Task: estimate the r2SCAN+rVV10 result for an F atom (bonded to Ti of the surface; F-surface Ti 1.75 Å) of reacted XeF2 (split into Xe (with no bond to the surface) and 2 × F (on Ti)) on clean anatase TiO2(101) surface (surface coverage 0.86 nm⁻²) (remark: other products may be lower).
Answer: vertical distance above the highest heavy atom of the adsorbate-free surface 1.4 Å